First-principles data

With HSE06 hybrid DFT, we obtain for missing O atom with H added, near the boundary of amorphous HfO2 on amorphous Al2O3 (0.9 Å deep in a-Al2O3, measured from interface 1) (remark: one site in one model; this method missed its lab check) an isotropic hyperfine coupling constant A_iso of the 177Hf nucleus with the most spin density, charge state 0 of -86.2 MHz.
With PBEsol ΔSCF on r2SCAN+rVV10 geometries, we obtain for an O atom (in CO; bonded to C) of the adsorbed product of the step CoCp(CO)2 → Co(C5H5)(CO)* + CO* on bare Cu(110) (coverage 0.93 per nm²) (remark: its lab check passed, but had no case like this; the product may have lower forms) an O 1s core-level binding energy relative to E_F (calibrated against one experimental peak) of 532.91 eV.
Calculations on the Sc_Al–N_i complex in wurtzite aluminum nitride (charge +2, C1 but nearly Cs symmetry, local vibrational mode: the only one, mainly a stretch of N-N) with RPBE at r2SCAN's lattice yield a harm. freq. of 1751 cm⁻¹.
Calculations on the Li_Ga–Sc_Ga complex in wurtzite gallium(III) nitride (spin state with total moment 3 μB for defect charge +1 and 2 μB for defect charge 0) with HISS (remark: the same atoms are lower as another defect; the spin is unsure; such values missed their lab check) yield a structural relaxation energy of the q = +1 state from the atomic positions of the q = 0 state of 0.76 eV, a HR factor, q = +1, starting at the q = 0 geometry of 19, an effective vibrational quantum ħΩ at charge +1 along the generalized coordinate Q between charge states +1 and 0 of 36 meV, a structural relaxation energy of the q = 0 state from the atomic positions of the q = +1 state of 0.88 eV, a HR factor, q = 0, starting at the q = +1 geometry of 19 and an effective vibrational quantum ħΩ at charge 0 along the generalized coordinate Q between charge states +1 and 0 of 42 meV.
With one-shot HSE06 on r2SCAN+rVV10 orbitals and geometries, we obtain for a free-standing Hf0.5Zr0.5O2 slab (parent phase: antipolar orthorhombic Pbca, orientation: (100), cation layers: 6) (indexed with a = 10.0 Å, b = 5.2 Å, c = 5.1 Å, alternating Hf/Zr layers, coverage of 4 H2O per 27 Å² surface cell on each side) (remark: the same calculation in r2SCAN+rVV10 missed its lab check; the bare film is only metastable) a binding energy per adsorbed H2O relative to the pristine film (negative for favorable binding) of -1.026 eV.
With HSE06 hybrid DFT, we obtain for the point defect Sc_Si in 4H-silicon carbide (4H polytype, charge 0, spin 1/2, on the quasi-cubic site of Si, about Cs symmetry, nucleus: C with 4 Si at 1.87 to 1.89 Å, 2.95 Å from the atom with the most spin, mean of 2 alike) an isotropic ¹³C hyperfine coupling constant of 3.01 MHz, a dipolar part of the ¹³C hyperfine interaction, (A∥ − A_iso)/2 of 2.15 MHz, a Voronoi atomic spin population ρ of 0.016 electrons, an atomic s spin population ρ_s (PAW sphere) of 0.001 electrons and a p contribution to the site's PAW-sphere spin magnetisation of 0.009 electrons.
With transition-state theory with Eckart tunneling on ωB97M-V//ωB97X-D3(BJ), we obtain for the gas-phase protolysis In(CH3)Cl2 + HCl → InCl3 + CH4 (remark: this method missed its lab check on rates) a log10 P_rxn (per collision, T = 100 °C, high-pressure limit) of -12.1, a log10 P_rxn (per collision, T = 200 °C, high-pressure limit) of -10.5, a log10 P_rxn (per collision, T = 300 °C, high-pressure limit) of -9.4 and a log10 P_rxn (per collision, T = 400 °C, high-pressure limit) of -8.6.
With ωB97M-V//ωB97X-D3(BJ), we obtain for the gas-phase abstraction NbH3Cp2 + O → NbH2Cp2 + OH (remark: this method missed its lab check on transition metals' reaction enthalpies) a reaction enthalpy ΔH_r (298 K) of -180.9 kJ mol⁻¹, a ΔG of reaction at 100 °C and 1 bar of -192.6 kJ mol⁻¹, a ΔG of reaction at 200 °C and 1 bar of -195.7 kJ mol⁻¹, a ΔG of reaction at 300 °C and 1 bar of -198.7 kJ mol⁻¹ and a ΔG of reaction at 400 °C and 1 bar of -201.6 kJ mol⁻¹.
With r2SCAN+rVV10, we obtain for a freestanding (111)-oriented HfO2 thin film 5 cation layers thick, cut from the ferroelectric orthorhombic Pca2_1 phase (P ∥ c, 1 O²⁻ per 45 Å² moved from the −P face to the +P face) (remark: not checked against measurements; the k-mesh can miss a band edge) an electron affinity of the positive polar surface of 2.30 eV.
With B3LYP-D4/C-PCM, we obtain for the aqueous-phase reaction in which HO2⁻ oxidizes the Ge-Ge bond of the germanium model cluster GeH2(GeH3)-GeH3 (oxidation in a single elementary step, 1 molar etchant, 4 more waters included explicitly) (remark: this method missed its lab check; ωB97M-V's barriers for Ge and SiGe are far above those from measured etch rates) a free energy rise between the two structures that determine the ωB97M-V barrier (25 °C) of 116.5 kJ mol⁻¹.
With HSE06-D3(BJ) on r2SCAN+rVV10 geometries, we obtain for one O atom on free-standing monolayer 1H-WSe2 with one Se vacancy in the upper face (remark: r2SCAN+rVV10 missed the one such barrier measured; a lower site may be missing; the highest hop lies on one face, not in the crossing; partly strain, at r2SCAN+rVV10's lattice constant) an E_b (from above, from the landing site) of 6.63 eV and an E_b (from below, from the landing site) of 1.63 eV.
With r2SCAN ΔSCF, we obtain for the Sc_Ti–Sc_Ti complex in antiferrodistortive STO (charge 0, atom: Sc with 6 O at 1.98 to 2.55 Å, part of the defect) (remark: such values missed their lab check, which had only other elements) a Sc 2p XPS chemical shift vs. Sc on the Ti site (q = -1) of 0.08 eV, a Sc 2p BE shift due to initial-state effects, relative to the Sc-on-Ti defect at q = -1 of 0.14 eV and a core-hole screening contribution to the Sc 2p binding-energy shift with respect to substitutional Sc_Ti with charge -1 of -0.06 eV.
Calculations on the dissociation of aqueous [Ti(C2O4)2(H2O)3] into [Ti(C2O4)2(OH)(H2O)]⁻, H⁺ and H2O (ligand, in any protonation state: oxalate) with PBE0-D3(BJ)/SMD//B3LYP-D4 with no outer waters and a literature proton hydration energy (remark: the same calculation in ωB97M-V/SMD missed its lab check; the method's mean absolute error on like measurements is 4.1 log units) yield a pKa value at 25 °C of -9.7.
With rev-vdW-DF2, we obtain for the band of the antisymmetric N-H stretch of hydrogen-bonded NH2 bonded to Si (2 modes per cell) at the reacting site before the step N-H* + SiMe3(NMe2) → N-SiMe3* + HNMe2 on (10-10)-oriented β-Si3N4 with 4.5 NH2 and 4.5 NH surface species per nm² (simulation cell of 1.3 nm²) an average interatomic distance in the bonds that stretch of 1.025 Å.
With r2SCAN meta-GGA, we obtain for an O atom (bonded to 1 In, 1 Ga and 1 Zn; to 1 In, 2 Ga and 1 Zn without the defect; 1.59 Å from the defect) at an O vacancy (charge +2; the missing O was bonded to 1 In, 2 Ga and 1 Zn; nearest metals In at 2.1 Å, Zn at 2.3 Å, Ga at 2.4 Å, Ga at 2.4 Å and In at 2.8 Å) in amorphous In-Ga-Zn-O (In:Ga:Zn = 1:3:2) (remark: not checked against measurements; a learned potential made the glass; without the cell's charged background, about 0.2 eV higher per unit of positive charge; with the core hole its sign may differ) an O 1s binding energy shift without final-state effects, relative to the O average in the defect-free film of 0.26 eV and an O 1s binding energy shift in the initial-state approximation, relative to the same atom without the defect of 0.58 eV.
With r2SCAN+rVV10, we obtain for an MFM capacitor at V = 0 (film: Pca21 Hf0.5Zr0.5O2 (001), both electrodes: W (110)) (10-cation-layer monodomain ordered-alloy film, abrupt interfaces, body-centered cubic tungsten strained to match, cubic fluorite as the polarization reference) (remark: this method missed its lab check; includes any change in the interface's bonding) a change in electron barrier height on polarisation reversal (pointing away from the electrode minus towards it) of -0.49 eV and a screening length λ_eff of -0.037 Å.